Calculated properties

cleavage of Al(C2H5)F2* into Al(C2H5)F* + F* on a D0₂₃ ZrAl3(110) slab terminated by Al by harmonic transition-state theory on RPBE//rev-vdW-DF2 → log10 k_fwd (s⁻¹) at 200 °C 9.3, log10 k_fwd (s⁻¹) at 300 °C 10.0, log10 k_fwd (s⁻¹) at 400 °C 10.4, lg(k_rev/s⁻¹) at 300 °C, site-normalised, unit coverages 11.2, log₁₀ of the surface reaction probability per collision from the gas phase at 300 °C 0.0
H-transfer step from adsorbed CH3C(O)2CHC(CH2)O to the Rh(100) surface, CH3C(O)2CHC(CH2)O* → CH3C(O)2CHC(CH)O* + H* by harmonic transition-state theory on RPBE//rev-vdW-DF2 → log10 k_fwd (s⁻¹) at 200 °C 6.0, log10 k_fwd (s⁻¹) at 300 °C 7.3, log10 k_fwd (s⁻¹) at 400 °C 8.2, lg(k_rev/s⁻¹) at 300 °C, site-normalised, unit coverages 8.2
elementary step *Hf(NH)Br4 → *Hf(HBr)NBr3 on the Hf/N-terminated (100) surface of HfN by harmonic transition-state theory on RPBE//rev-vdW-DF2 (remark: no saddle was found on the path) → log10 k_fwd (s⁻¹) at 200 °C -9.0, log10 k_fwd (s⁻¹) at 300 °C -4.9, log10 k_fwd (s⁻¹) at 400 °C -2.0
adsorbed P(CH3)3 splitting into adsorbed P(CH3)2 and CH3 on the η2-CuAl(001) slab (Al/Cu-terminated, axes b < c < a) by harmonic transition-state theory on RPBE//rev-vdW-DF2 → log10 k_fwd (s⁻¹) at 200 °C -5.6, log10 k_fwd (s⁻¹) at 300 °C -2.2, log10 k_fwd (s⁻¹) at 400 °C 0.2, lg(k_rev/s⁻¹) at 300 °C, site-normalised, unit coverages -8.1, log₁₀ of the surface reaction probability per collision from the gas phase at 300 °C -13.7